DFT results

With r2SCAN+rVV10, we obtain for H2 adsorbed on a free monolayer of h-BN (coverage 0.74 per nm², intact) a shortest nonbonded distance from adsorbate H to surface B of 3.12 Å and a largest change in H-H bond length on adsorption of 0.002 Å.